rev-vdW-DF2 gives an ordered monolayer of the carboxylic acid C3H6O2 (R-COOH → RCOO* + ½ H2, R = ethyl) on bare Al(111) surface (packing density 4.84 molecules/nm², 1 per supercell) an average number of bonds formed with the substrate of 2 per molecule and an average O–Al bond length (molecule–surface) of 1.93 angstrom.